Computed values

| Formula | System | Functional | Remark | Intrinsic coercive field from the path's steepest slope (forward) [MV/cm] | Intrinsic coercive field from the path's steepest slope (backward) [MV/cm] |
|---|---|---|---|---|---|
| Ca- and Nb-codoped o-HfO$_{2}$ (Pca2₁), Ca at 3.12% and Nb at 6.25% of the cation sublattice | fully relaxed at zero stress, one Hf$_{29}$Nb$_{2}$CaO$_{64}$ special quasirandom structure, uniform switching path that exchanges the polar and spacer layers | DFT (PBEsol) | the same calculation in r2SCAN+rVV10 missed its lab check; another path to the same state is lower; real films switch at far lower fields | 14.9 | 13.7 |
| Ca/Si co-substituted wurtzite AlN with cation-site fractions of 16.7% Ca and 16.7% Si | (0001) film with ε$_{xx}$ = ε$_{yy}$ = +3% in the film plane, one Al$_{32}$Ca$_{8}$Si$_{8}$N$_{48}$ SQS supercell, all dipoles reversed together via the layered hexagonal structure | DFT-LDA | the same calculation in r2SCAN+rVV10 missed its lab check; real films switch at far lower fields | 27.4 | 27.0 |
| Ca/Hf co-substituted wurtzite Al$_{0.75}$Sc$_{0.25}$N with cation-site fractions of 8.33% Ca and 8.33% Hf | zero stress, one Al$_{28}$Sc$_{12}$Hf$_{4}$Ca$_{4}$N$_{48}$ SQS supercell, coherent switching path through the planar layered-hexagonal structure | r2SCAN+rVV10 | this method missed its lab check; real films switch at far lower fields | 11.6 | 10.6 |
| wurtzite ZnO doped with Na on 4.17% of cation sites and charge-compensated by vacancies on 2.08% of the O sites | zero stress, one Zn$_{46}$Na$_{2}$O$_{47}$ SQS supercell, coherent switching path through the planar layered-hexagonal structure | r2SCAN+rVV10 | this method missed its lab check; real films switch at far lower fields | 15.4 | 15.8 |
| La- and V-codoped o-HfO$_{2}$ (Pca2₁), La at 3.12% and V at 3.12% of the cation sublattice | zero stress, single Hf$_{30}$LaVO$_{64}$ SQS, homogeneous polarization switching via Pbcm, O ions crossing the cation planes | r2SCAN meta-GGA | the same calculation in r2SCAN+rVV10 missed its lab check; real films switch at far lower fields | 17.1 | 15.8 |
| Al- and Ta-codoped o-HfO$_{2}$ (Pca2₁), Al at 6.25% and Ta at 6.25% of the cation sublattice | uniform switching through the tetragonal structure, (001) film, ε$_{biax}$ = -2%, one quasirandom Hf$_{28}$Al$_{2}$Ta$_{2}$O$_{64}$ cell | r2SCAN meta-GGA | the same calculation in r2SCAN+rVV10 missed its lab check; real films switch at far lower fields | 19.8 | 18.3 |
| polar orthorhombic (Pca21) HfO2 with Sc on 6.25% of the cation sites and compensating vacancies on 1.56% of the O sites | (111) film at -2% biaxial strain, one quasi-random Hf30Sc2O63 cell, uniform polarization reversal with the polar and spacer layers swapping roles | DFT (PBEsol) | the same calculation in r2SCAN+rVV10 missed its lab check; real films switch at far lower fields | 13.4 | 11.7 |
| Sr/Ge co-substituted wurtzite GaN with cation-site fractions of 12.5% Sr and 12.5% Ge | zero stress, one Ga$_{36}$Sr$_{6}$Ge$_{6}$N$_{48}$ SQS supercell, coherent switching path through the planar layered-hexagonal structure | r2SCAN+rVV10 | this method missed its lab check; real films switch at far lower fields | 44.2 | 44.6 |
| Y- and Mo-codoped o-HfO$_{2}$ (Pca2₁), Y at 12.5% and Mo at 6.25% of the cation sublattice | fully relaxed at zero stress, one Hf$_{26}$Y$_{4}$Mo$_{2}$O$_{64}$ special quasirandom structure, uniform switching path that exchanges the polar and spacer layers | r2SCAN+rVV10 | this method missed its lab check; another path to the same state is lower; real films switch at far lower fields | 13.0 | 12.7 |
| Al- and P-codoped o-HfO$_{2}$ (Pca2₁), Al at 3.12% and P at 3.12% of the cation sublattice | zero stress, single Hf$_{30}$AlPO$_{64}$ SQS, homogeneous polarization switching via Pbcm, O ions crossing the cation planes | DFT-LDA | the same calculation in r2SCAN+rVV10 missed its lab check; a more distorted form of the stress-free polar phase is lower; real films switch at far lower fields | 32.0 | 30.8 |
| wurtzite AlN with Mg on 8.33% of the cation sites and Hf on 8.33% of the cation sites | (0001) film at -1% biaxial strain, one quasi-random Al40Mg4Hf4N48 cell, uniform polarization reversal through the layered hexagonal structure | r2SCAN meta-GGA | the same calculation in r2SCAN+rVV10 missed its lab check; real films switch at far lower fields | 33.9 | 32.9 |
| Zn/Ti co-substituted wurtzite AlN with cation-site fractions of 16.7% Zn and 16.7% Ti | (0001) film with ε$_{xx}$ = ε$_{yy}$ = +3% in the film plane, one Al$_{32}$Zn$_{8}$Ti$_{8}$N$_{48}$ SQS supercell, all dipoles reversed together via the layered hexagonal structure | DFT (PBEsol) | the same calculation in r2SCAN+rVV10 missed its lab check; real films switch at far lower fields | 12.8 | 12.4 |
| wurtzite GaN with Zn on 4.17% of the cation sites and Sn on 4.17% of the cation sites | stress-free, one quasi-random Ga44Zn2Sn2N48 cell, uniform polarization reversal through the layered hexagonal structure | DFT-LDA | the same calculation in r2SCAN+rVV10 missed its lab check; real films switch at far lower fields | 38.7 | 38.6 |
| In/La co-substituted wurtzite AlN with cation-site fractions of 12.5% In and 12.5% La | zero stress, one Al$_{36}$In$_{6}$La$_{6}$N$_{48}$ SQS supercell, coherent switching path through the planar layered-hexagonal structure | r2SCAN meta-GGA | the same calculation in r2SCAN+rVV10 missed its lab check; real films switch at far lower fields | 32.6 | 31.1 |
| polar orthorhombic (Pca21) HfO2 with Sr on 3.12% of the cation sites and Ta on 6.25% of the cation sites | stress-free, one quasi-random Hf29Ta2SrO64 cell, uniform polarization reversal with the polar and spacer layers swapping roles | r2SCAN+rVV10 | this method missed its lab check; another path to the same state is lower; real films switch at far lower fields | 14.8 | 13.4 |
| polar orthorhombic (Pca21) Hf0.5Zr0.5O2 with Sr on 3.12% of the cation sites and compensating vacancies on 1.56% of the O sites | (001) film at -1% biaxial strain, one quasi-random Zr16Hf15SrO63 cell, uniform polarization reversal with the polar and spacer layers swapping roles | DFT-LDA | the same calculation in r2SCAN+rVV10 missed its lab check; real films switch at far lower fields | 10.4 | 9.3 |
| Ca-substituted polar orthorhombic HfO$_{2}$ with Ca on 6.25% of cation sites and 3.12% of the O sites vacant to compensate it | uniform switching with polar-spacer interchange, (111) film, ε$_{biax}$ = 0%, one quasirandom Hf$_{30}$Ca$_{2}$O$_{62}$ cell | r2SCAN meta-GGA | the same calculation in r2SCAN+rVV10 missed its lab check; real films switch at far lower fields | 11.5 | 6.0 |
| polar orthorhombic ZrO$_{2}$ doped with 3.12% Sr (cation-site basis) with both compensating (1.56%) and uncompensated (3.12%) vacancies on the O sites | 0 GPa, one Zr$_{31}$SrO$_{61}$ quasirandom supercell, spatially uniform +P to −P switching, tetragonal pathway | r2SCAN meta-GGA | the same calculation in r2SCAN+rVV10 missed its lab check; real films switch at far lower fields | 7.4 | 2.9 |
| wurtzite AlN with Mg on 8.33% of the cation sites and Si on 8.33% of the cation sites | (0001) film at 0% biaxial strain, one quasi-random Al40Mg4Si4N48 cell, uniform polarization reversal through the layered hexagonal structure | r2SCAN meta-GGA | the same calculation in r2SCAN+rVV10 missed its lab check; real films switch at far lower fields | 39.0 | 39.3 |
| polar orthorhombic (Pca21) HfO2 with Mg on 6.25% of the cation sites and compensating vacancies on 3.12% of the O sites | (111) film at +2% biaxial strain, one quasi-random Hf30Mg2O62 cell, uniform polarization reversal with oxygen crossing the cation planes, through Pbcm | r2SCAN meta-GGA | the same calculation in r2SCAN+rVV10 missed its lab check; real films switch at far lower fields | 23.5 | 17.6 |
| Gd-substituted polar orthorhombic HfO$_{2}$ with Gd on 6.25% of cation sites and 1.56% of the O sites vacant to compensate it | uniform switching with polar-spacer interchange, (001) film, ε$_{biax}$ = -3%, one quasirandom Hf$_{30}$Gd$_{2}$O$_{63}$ cell | DFT (PBEsol) | the same calculation in r2SCAN+rVV10 missed its lab check; real films switch at far lower fields | 14.2 | 9.4 |
| Lu-substituted polar orthorhombic Hf$_{0.5}$Zr$_{0.5}$O$_{2}$ with Lu on 6.25% of cation sites and 1.56% of the O sites vacant to compensate it | +2% biaxially strained (111) film, disorder represented by a single Hf$_{15}$Zr$_{15}$Lu$_{2}$O$_{63}$ SQS, concerted polarization flip via Pbcm as the oxygens pass between cations from one side of their plane to the other | r2SCAN+rVV10 | this method missed its lab check; real films switch at far lower fields | 18.8 | 17.6 |
| polar orthorhombic (Pca21) ZrO2 | (011) film at +1% biaxial strain, uniform polarization reversal with oxygen crossing the cation planes, through Pbcm | DFT (PBEsol) | the same calculation in r2SCAN+rVV10 missed its lab check; real films switch at far lower fields | 14.3 | 14.3 |
| polar orthorhombic HfO$_{2}$ doped with 3.12% Mg (cation-site basis) with both compensating (1.56%) and uncompensated (1.56%) vacancies on the O sites | 0 GPa, one Hf$_{31}$MgO$_{62}$ quasirandom supercell, spatially uniform +P to −P switching, tetragonal pathway | DFT-LDA | the same calculation in r2SCAN+rVV10 missed its lab check; real films switch at far lower fields | 16.1 | 14.5 |